Simulation summary

crystal; case; method; remark; shortest O-Hf bond distance [Å]; max. O-Hf bond distance [Å]; oxygen–tungsten bond distance to the adsorbate [Å]
hydroxylated monoclinic HfO2(-111) surface (2.3 terminal OH/nm², 2.3 bridging OH/nm²); "surface O atom (bonded to 3 Hf, and to W of the adsorbate; 1.0 Å below the adsorbate-free surface's top heavy atom) beside intact adsorbed W(NtBu)2(NMe2)2, surface coverage 0.57 nm⁻²"; r2SCAN+rVV10; at best metastable, as a reacted form is lower; 2.28; 2.33; 2.18